Computed values

HSE predicts that CuGeAs2 (I-42d) has a formation energy of 0.01 eV per atom.
HSE predicts that tetragonal NaMgAsO4 (No. 82) has a formation energy of -2.02 eV per atom.
WC predicts that cubic TiMnCoGe (No. 216) has a formation energy of -0.49 eV per atom.
When Ni2Si (Pnma) is measured, the formation enthalpy is -33.5 kcal/mol (298 K, listed as formation energy). LAK gives Ni2Si (Fm-3m) a formation energy of -0.28 eV per atom.
GGA-PBEsol predicts that Ru2ZnP (P4/mmm) has a formation energy of -0.32 eV per atom.
r²SCAN predicts that tetragonal InY2AlN4 (No. 82) has a formation energy of -1.18 eV per atom.
HSE predicts that cubic ScNiAs (No. 216) has a formation energy of -1.18 eV per atom.
Experimentally, Cd3N2 (Ia-3) has a formation enthalpy of 158 kJ/mol (298 K). r²SCAN gives monoclinic cadmium nitride (No. 12) a formation energy of 0.48 eV per atom.